Computed values

C on B's site next to Mg on B's site in BN (F-43m) (charge -1, spin 1/2, about C1 symmetry, nucleus: B with 4 N at 1.54 to 1.59 Å, 2.55 Å from the atom with the most spin) was studied in hybrid DFT (HSE06) (remark: this charge is never the stable one; in a test radical the isotropic part was over 25% off the all-electron value), where its ¹¹B isotropic HFCC equals 11.1 MHz and its b(¹¹B) (A∥ = a + 2b) equals 1.82 MHz.